Simulation summary

1. Co₂NiPt₃ intermetallic (space group Cmmm), (112) surface plane: r2SCAN meta-GGA surface energy γ 2.08 J m⁻²
2. Zr6SiBr12 (space group R-3), (10-11) surface: r²SCAN+rVV10 surface energy γ 0.22 J m⁻²
3. La₃SnO (lanthanum tin oxide) (space group Pm-3m), (111) surface plane: r²SCAN+rVV10 surface energy γ 1.12 J m⁻²
4. Dy15SbO24 (space group R3), (10-11) surface: r2SCAN meta-GGA surface energy γ 1.23 J m⁻²
5. Al1 F19 H20 Mg5 O21 Zn14(011) slab (space group P1): r2SCAN meta-GGA (remark: perhaps lowered by a distortion) surface energy γ 0.73 J m⁻²
6. Mo3NiPt2 (space group Pmmn), (001) surface, no spin: r2SCAN meta-GGA surface energy γ 2.36 J m⁻²
7. Y₅Ir₄Ge₁₀ (yttrium iridium germanide) (space group P4/mbm), (110) surface plane: r2SCAN meta-GGA surface energy γ 1.29 J m⁻²
8. Ti₄N₅ (titanium nitride) (space group P-1), (100) surface plane: r2SCAN meta-GGA surface energy γ 1.41 J m⁻²
9. UPt₃ intermetallic (space group P6₃/mmc), (10-10) surface plane: DFT (PBEsol) surface energy γ 1.76 J m⁻²
10. CdAl₁₆Sn₇O₃₂ (cadmium aluminum tin oxide) (space group Pm), (201) surface plane: r2SCAN meta-GGA (remark: may be polar) surface energy γ 1.23 J m⁻²
11. ZrNb₂Cl₆ (zirconium niobium chloride) (space group P-1), (03-1) surface plane: r²SCAN+rVV10 surface energy γ 0.26 J m⁻²
12. Rb₃₂HfTi₇O₃₂ (rubidium hafnium titanium oxide) (space group P1), (100) surface plane: r2SCAN meta-GGA surface energy γ 0.42 J m⁻²
13. NbCoP (niobium cobalt phosphide) (space group Pnma), (013) surface plane: r2SCAN meta-GGA surface energy γ 2.24 J m⁻²
14. ZrTi₃O₈ (zirconium titanium oxide) (space group C222), (111) surface plane: r2SCAN meta-GGA surface energy γ 0.80 J m⁻²
15. CaAl₃ intermetallic (space group R-3m), (11-20) surface plane: r2SCAN meta-GGA surface energy γ 0.93 J m⁻²
16. LaCrTeO6 (space group P-31c), (10-10) surface: r2SCAN meta-GGA surface energy γ 1.29 J m⁻²
17. Cs₂ZrSnTe₄ (cesium zirconium tin telluride) (space group P2/m), (100) surface plane: r²SCAN+rVV10 surface energy γ 0.30 J m⁻²
18. Mg₃BeGa₈Te₁₆ (magnesium beryllium gallium telluride) (space group P-4), (100) surface plane: r2SCAN meta-GGA (remark: may be polar) surface energy γ 0.43 J m⁻²
19. Al3 F5 H4(010) slab (space group C2/c): r2SCAN meta-GGA surface energy γ 0.74 J m⁻²
20. cubic Hf3N4 (space group I-43d), (211) surface: DFT (PBEsol) (remark: may be polar) surface energy γ 2.33 J m⁻²
21. TbCoGe₂ (terbium cobalt germanide) (space group Cmcm), (130) surface plane, ISPIN = 1: r2SCAN meta-GGA surface energy γ 1.37 J m⁻²
22. Ruddlesden–Popper Sr3Ti2O7 (space group I4/mmm), (001) surface: r2SCAN meta-GGA surface energy γ 0.73 J m⁻²
23. Pr₃Sm₂Ge₃ (praseodymium samarium germanide) (space group P4/m), (201) surface plane: r2SCAN meta-GGA surface energy γ 0.93 J m⁻²
24. CsMo₃Se₃ (cesium molybdenum selenide) (space group P6₃/m), (21-30) surface plane: r²SCAN+rVV10 surface energy γ 0.36 J m⁻²
25. Gd2V2O2Se3 (space group R-3m), (0001) surface, another cut: r2SCAN meta-GGA (remark: perhaps lowered by a distortion) surface energy γ 1.70 J m⁻²
26. PdIn2I8 (space group C2/m), (10-1) surface: r²SCAN+rVV10 surface energy γ 0.14 J m⁻²
27. Na1 Se2 Si1(100) slab (space group P2/c): r2SCAN meta-GGA surface energy γ 0.20 J m⁻²
28. cubic Laves phase HfMo₂(100) slab: r2SCAN meta-GGA surface energy γ 2.94 J m⁻²
29. Sr₃SnS₄ (strontium tin sulfide) (space group Pmmm), (021) surface plane: r²SCAN+rVV10 surface energy γ 0.60 J m⁻²
30. RuBe8Ge7P16 (space group P-4), (112) surface: r2SCAN meta-GGA (remark: may be polar) surface energy γ 1.19 J m⁻²
31. ErRh₃Be₂ intermetallic (space group Imma), (130) surface plane: DFT (PBEsol) surface energy γ 2.18 J m⁻²
32. CuMnSe₂ (copper manganese selenide) (space group I-42d), (111) surface plane: r2SCAN meta-GGA surface energy γ 0.46 J m⁻²